[LAK on r2SCAN geometries] amorphous In-Ga-Zn-O (In:Ga:Zn = 2:2:1), O atom (bonded to 1 In, 1 Ga and 1 Zn; 1.74 Å from the defect) at interstitial H (charge -1; as a hydroxyl; nearest metals Zn at 2.5 Å, Ga at 2.5 Å, In at 2.8 Å, Zn at 2.8 Å and In at 3.0 Å) (remark: such values missed their lab check; a learned potential made the glass; metals trap two of the electrons, and in HSE06 such forms are almost never as stable as charge +1): ¹⁷O quadrupole coupling constant (C_Q) = -2.85 MHz
[LAK] interstitial oxygen in an amorphous HfO2 stack between TiN(001) electrodes, at a depth of 3.2 Å into the electrode from interface 1, 8.6×10¹³ cm⁻² (remark: one site in one model): charge state of the O atom by Bader charge partitioning = -1.17 e
[PBE0-D3(BJ)//ωB97X-D3(BJ)] gas-phase reaction CoCp(CO) + C6H5OH → CoH(OC6H5)Cp(CO), second reactant: a molecular model of a phenolic hydroxyl; surface modeled: an oxidised carbon mask, or a resist (remark: not checked against measurements): activation enthalpy ΔH‡ at 298 K for the singlet pathway from isolated reactants = 95.5 kJ mol⁻¹
[DFT-HSE06] a Si dangling bond (backed by three Si) near the interface of Al2O3 on Si(001), 0.9 Å into the Si from interface 1, the upper (001) face of Si against Al2O3, total charge 0, reaction: Si-H + HF → Si-F + H2 (remark: one path at one site in one model; the bonds that change differ from those named; not checked against measurements): reactant-state energy measured from the neutral passivated site and a gas-phase HF molecule at infinite separation = -0.12 eV, transition-state energy relative to the isolated neutral passivated site and gas-phase HF = 1.75 eV, product-state energy referenced to the isolated neutral passivated defect and gaseous HF = -0.11 eV, reaction energy at infinite separation of reactants and products = -0.68 eV